Simulation summary

1. tetragonal NbWPt₆ (P4/mmm): MACE-MPA-0 (machine-learned potential) G_VRH 84.13 GPa, E_VRH 227.5 GPa, elastic stiffness coefficient c11 354.4 GPa, elastic stiffness coefficient c12 203.5 GPa, elastic stiffness coefficient c13 211.6 GPa, elastic stiffness coefficient c33 347.2 GPa
2. chalcopyrite CuAlSe2 (I-42d): HSE06 formation enthalpy -0.82 eV atom⁻¹